Computed values

tetragonal Sn4IrRh3Sr2 [P-4m2, tetragonal] by DFT (r2SCAN) (remark: metallic, and in good metals electrons carry most of the heat) => K/G 3.21, longitudinal sound velocity 4.11 km/s, speed of sound (transverse waves) 1.93 km/s, mean sound speed 2.17 km/s, Debye temperature TD 230 K, κph,min 0.56 W/(m·K)
monoclinic In2Ti5 [C2/m, monoclinic] by DFT (r2SCAN) (remark: metallic, and in good metals electrons carry most of the heat) => K/G 2.23, longitudinal sound velocity 5.21 km/s, speed of sound (transverse waves) 2.76 km/s, mean sound speed 3.08 km/s, Debye temperature TD 347 K, κph,min 0.85 W/(m·K)